Calculated properties

Formula	Symmetry	Method	Remark	Magnetic moment [μB/atom]
orthorhombic CoNi15Cu4	Cmme	r²SCAN	-	0.62
trigonal ZrO2 (zirconia)	P-3m1	r2SCAN+rVV10	-	0.00
rhombohedral TiB31CN31	R3m	r²SCAN	-	0.00
monoclinic Ca6Dy4As6S3	C2/m	r²SCAN	4f moments left out	0.00
Ba4Cu3ScO9	Pm-3n	r2SCAN+U	-	0.01
tetragonal Cu4Te3S	I-42m	r2SCAN+rVV10	-	0.00
rhombohedral Cr2Mo3O12 (chromium molybdate)	R-3	r²SCAN	-	0.00
trigonal EuAl35ON35	P3m1	r²SCAN	the magnetic order is undecided	0.10
monoclinic HfP2O7 (hafnium pyrophosphate)	P21/c	r2SCAN+rVV10	-	0.00
monoclinic AgGe3Te4	Pm	r2SCAN+rVV10	-	0.00
LuTe2	P-3m1	rev-vdW-DF2	-	0.00
CaMn(BO3)2	R-3c	r²SCAN	-	0.00
rhombohedral Rb3KV4F24	R-3	r²SCAN	-	0.00
orthorhombic CrTiO4	Cmmm	r²SCAN	-	0.33
monoclinic Mg3HgAl4Se10	C2	r²SCAN	-	0.00
cubic HgBe3Te4	P-43m	r2SCAN+rVV10	-	0.00
rhombohedral InAsP6	R3m	r2SCAN+rVV10	-	0.00
cubic HfNi3	Pm-3m	r²SCAN	-	0.00
triclinic Au4InSb4P8F47	P1	HSE06+D3	-	0.00
orthorhombic KCuO	Ibca	HSE06	-	0.00
orthorhombic RbV4O10	Cmcm	r²SCAN	the magnetic order is undecided	0.00
triclinic Ag3Ru2Sb(SO4)6	P1	r2SCAN+U	the magnetic order is undecided	0.00
TiRh3Zn2	P4/nmm	r²SCAN	-	0.00
hexagonal Fe6Si2P	P-62m	r²SCAN	-	1.34